DFT results

Formula & Case & Method & Remark & log10 of the reverse rate constant in s⁻¹ at 300 °C, per site at unit coverages \\
\hline
elementary step BH* → B* + H* on Cl/Mo(110) (Cl precoverage 8.9 nm⁻²) & supercell area of 1.12 nm² & harmonic transition-state theory on RPBE//rev-vdW-DF2 & the surface itself rearranges; the layer rearranges into a higher form than its reference, and a lower one may exist; an adsorbed atom has sunk below the surface; the barrier may be too high, as the path starts above the reactants' lowest state & 4.3 \\